Q: What does DFT (r2SCAN) give for CsAgCdS₂ in Cmme?
A: The ion-clamped dielectric constant (r²SCAN) is 4.68.

Q: What does DFT (r2SCAN) give for Li₂CdTiO₄ in I-42m?
A: The ion-clamped dielectric constant (r²SCAN) is 3.63.